Calculated properties

C₁₅H₁₆N₄O₂ (#9)
functional: r2SCAN+rVV10 shifted to the HSE06 gap
refractive index at long wavelengths: 1.70
electronic permittivity: 2.88
refractive index at 589 nm: 1.73
birefringence at long wavelengths: 0.201
birefringence at 589 nm: 0.217
Abbe number: 27

LiSr₂RuN₄ (#11)
functional: r2SCAN shifted to the HSE06 gap
refractive index at long wavelengths: 3.97
electronic permittivity: 15.8
refractive index at 589 nm: 2.28
birefringence at long wavelengths: 1.186
birefringence at 589 nm: 1.282
onset of direct absorption at 1 per μm: 0.91 eV

AcWO4 (C2/c)
functional: r2SCAN+U shifted to the HSE06 gap
refractive index at long wavelengths: 2.18
electronic permittivity: 4.75
refractive index at 589 nm: 2.22
birefringence at long wavelengths: 0.131
birefringence at 589 nm: 0.069
onset of direct absorption at 1 per μm: 1.63 eV

Fe₂InI₆Cl₂ (#1)
functional: r2SCAN+U+rVV10 shifted to the HSE06 gap
refractive index at long wavelengths: 2.21
electronic permittivity: 4.87
refractive index at 589 nm: 2.59
birefringence at long wavelengths: 0.129
birefringence at 589 nm: 0.313
onset of direct absorption at 1 per μm: 1.51 eV

Rb₂KMoF₆ (#225)
functional: r2SCAN+U shifted to the HSE06 gap
refractive index at long wavelengths: 1.49
electronic permittivity: 2.22
refractive index at 589 nm: 1.50
Abbe number: 69
onset of direct absorption at 1 per μm: 7.22 eV
computed onset above band gap: 3.40 eV

YBiV₂O₈ (#119)
functional: r2SCAN shifted to the HSE06 gap+SOC
refractive index at long wavelengths: 2.19
electronic permittivity: 4.78
refractive index at 589 nm: 2.27
birefringence at long wavelengths: 0.203
birefringence at 589 nm: 0.229
Abbe number: 20

Li₂CuAsO₄ (#31)
functional: r2SCAN shifted to the HSE06 gap
refractive index at long wavelengths: 1.82
electronic permittivity: 3.30
refractive index at 589 nm: 1.87
birefringence at long wavelengths: 0.015
birefringence at 589 nm: 0.020
onset of direct absorption at 1 per μm: 2.86 eV

Sc₂TeSe₂ (#71)
functional: r2SCAN+rVV10 shifted to the HSE06 gap
refractive index at long wavelengths: 2.99
electronic permittivity: 8.95
refractive index at 589 nm: 3.92
birefringence at long wavelengths: 0.283
birefringence at 589 nm: 0.755
onset of direct absorption at 1 per μm: 2.07 eV

C₃₂H₂₈N₁₀O₄S₂ (#2)
functional: r2SCAN+rVV10 shifted to the HSE06 gap
refractive index at long wavelengths: 1.84
electronic permittivity: 3.37
refractive index at 589 nm: 1.91
birefringence at long wavelengths: 0.288
birefringence at 589 nm: 0.334
Abbe number: 14

ZnGa₂Cl₆ (#15)
functional: r2SCAN+rVV10 shifted to the HSE06 gap
refractive index at long wavelengths: 1.82
electronic permittivity: 3.32
refractive index at 589 nm: 1.86
birefringence at long wavelengths: 0.046
birefringence at 589 nm: 0.053
Abbe number: 28

Pb₄CdF₁₀ (#166)
functional: r2SCAN shifted to the HSE06 gap
refractive index at long wavelengths: 1.77
electronic permittivity: 3.12
refractive index at 589 nm: 1.79
birefringence at long wavelengths: 0.006
birefringence at 589 nm: 0.007
Abbe number: 39

C₁₈H₃₄Ge₄S₂ (#2)
functional: r2SCAN+rVV10 shifted to the HSE06 gap
refractive index at long wavelengths: 1.76
electronic permittivity: 3.11
refractive index at 589 nm: 1.84
birefringence at long wavelengths: 0.257
birefringence at 589 nm: 0.373
Abbe number: 11

CaV₄O₈ (#12)
functional: r2SCAN+U shifted to the HSE06 gap
refractive index at long wavelengths: 2.30
electronic permittivity: 5.29
refractive index at 589 nm: 2.45
birefringence at long wavelengths: 0.641
birefringence at 589 nm: 1.336
onset of direct absorption at 1 per μm: 1.80 eV

ferroelectric orthorhombic HfO₂
functional: r2SCAN shifted to the HSE06 gap
refractive index at long wavelengths: 2.09
electronic permittivity: 4.37
refractive index at 589 nm: 2.12
birefringence at long wavelengths: 0.049
birefringence at 589 nm: 0.052
Abbe number: 50
lab value: HfO2 (phase not stated): refractive index = 1.95 (infrared), electronic permittivity = 4 (refractive index squared)

SrFeF₅ (#71)
functional: r2SCAN+U shifted to the HSE06 gap
refractive index at long wavelengths: 1.46
electronic permittivity: 2.12
refractive index at 589 nm: 1.47
birefringence at long wavelengths: 0.036
birefringence at 589 nm: 0.040
Abbe number: 48

Li₄RhHfO₆ (#5)
functional: r2SCAN shifted to the HSE06 gap
refractive index at long wavelengths: 2.31
electronic permittivity: 5.32
refractive index at 589 nm: 2.12
birefringence at long wavelengths: 0.332
birefringence at 589 nm: 1.129
onset of direct absorption at 1 per μm: 1.77 eV